crystal & space group & system & method & remark & result \\
\hline
BaSr3O3 & Imm2, #44 & -1% (001) biaxial strain & r²SCAN & - & hole conductivity effective mass (directional harmonic mean) 0.591 m0; total energy per atom referenced to zero strain 0.649 meV per atom; mean in-plane stress σ∥ (positive = tensile) -0.338 GPa \\
C22H24S2 & P-1 & at 2 GPa & PBEsol+D3(BJ) & doubtful & hole conductivity effective mass (directional harmonic mean) 2.335 m0 \\
wakefieldite (yttrium vanadate) & - & +2% biaxial strain parallel to (100), zero out-of-plane strain & r²SCAN & - & hole conductivity effective mass (directional harmonic mean) 4.250 m0; mean in-plane stress σ∥ (positive = tensile) 6.633 GPa \\
CCl3F3Si & C2/m & at 3 GPa & r2SCAN+D3(BJ) & - & hole conductivity effective mass (directional harmonic mean) 2.003 m0 \\
RaAgSF & P4/nmm, #129 & -1.5% [001] uniaxial strain & mBJ & - & hole conductivity effective mass (directional harmonic mean) 1.211 m0 \\
BaSiP2O8 & C2/m & - & mBJ & doubtful & hole conductivity effective mass (directional harmonic mean) 2.485 m0 \\
Li3AcAs2 & P-3m1, #164 & - & MGGAC & - & hole conductivity effective mass (directional harmonic mean) 0.412 m0 \\
C26H8F4N4S2 & P21/c, #14 & at 1 GPa & LDA & doubtful: the gap is so narrow that the bands may be inverted & hole conductivity effective mass (directional harmonic mean) 3.792 m0 \\
carbon oxysulfide & R3m, #160 & +1% (10-10) biaxial strain & LDA & doubtful & hole conductivity effective mass (directional harmonic mean) 3.000 m0 \\
Sr3Sc2O6 & I4/mmm, #139 & shear strain of +6.75% between the [100] and [001] directions & optB88-vdW & - & hole conductivity effective mass (directional harmonic mean) 1.293 m0; total energy per atom referenced to zero strain 10.37 meV per atom; shear stress σs 3.272 GPa \\
Na5NpO6 & C2/m, #12 & - & PBEsol & doubtful & hole conductivity effective mass (directional harmonic mean) 3.163 m0 \\
Ag2ZnSiO4 & Pc, #7 & -0.8% (001) biaxial strain & PBEsol & doubtful & hole conductivity effective mass (directional harmonic mean) 3.194 m0 \\
Cd4S3Se & P3m1, #156 & - & PBEsol & - & hole conductivity effective mass (directional harmonic mean) 0.290 m0 \\
TlScF6 & R-3, #148 & - & PBEsol & doubtful & hole conductivity effective mass (directional harmonic mean) 2.532 m0 \\
C12H12N2Te2 & P-1, #2 & at 2 GPa & rVV10 & - & hole conductivity effective mass (directional harmonic mean) 0.814 m0 \\
BaPbPCl & R3m & - & PBEsol & - & hole conductivity effective mass (directional harmonic mean) 1.060 m0; G_VRH 13.34 GPa; Hill Young's modulus EH 33.80 GPa; elastic constant C11 56.88 GPa; elastic constant C12 17.16 GPa \\